Simulation summary

We ran transition-state theory on r²SCAN+rVV10 (no better than guessing on published processes) on the initial uptake of MoO2Cl2 after the inhibitor aniline (100 Pa; a full layer wherever it stays) on bare Mo(110) versus dried amorphous SiO2, with strained, exposed Si and 1.4 free OH per nm² (P_prec = 10 Pa) (remark: this method missed its lab check on sticking probabilities; first steps on ideal surfaces, not a film's selectivity; one patch of a glass that a learned potential made; the limits are for a further step that takes 1 s or no time; the slab has a lower form; this approach missed its lab check on selectivity; uptake on Mo(110) may be too high; uptake on dried SiO2 is rough) and found that its lower limit of log10 of the uptake rate on Mo(110) over that on dried SiO2 (250 °C) is -1.5 and its upper limit of log10 of the uptake rate on Mo(110) over that on dried SiO2 (250 °C) is 7.5.